DFT results

a-Cu50Ti50 / DFT (r2SCAN) (remark: a learned potential made the glass) / Kubo-Greenwood resistivity at 300 K: 188 μΩ cm
a-W71Mg29 / DFT (r2SCAN) (remark: a learned potential made the glass; the alloy has partly unmixed; some cells are partly ordered) / Kubo-Greenwood resistivity at 300 K: 167 μΩ cm
a-W76Zr24 / DFT (r2SCAN) (remark: a learned potential made the glass; some cells are partly ordered) / Kubo-Greenwood resistivity at 300 K: 148 μΩ cm
a-W63Mo37 / DFT (r2SCAN) (remark: a learned potential made the glass; some cells are partly ordered) / Kubo-Greenwood resistivity at 300 K: 124 μΩ cm